RPA+rSE@PBEsol//r2SCAN+rVV10 run on NH₃ adsorbate on hexagonal La₂O₃(0001) bearing 10.0 OH per nm² from hydroxylation, molecular adsorption, coverage 0.83 nm⁻² (remark: not checked against measurements; one of several forms of this termination; the surface is metastable, as it has a lower form; a bond of the surface opens) finished: adsorption energy E_ads (negative = exothermic) = -0.66 eV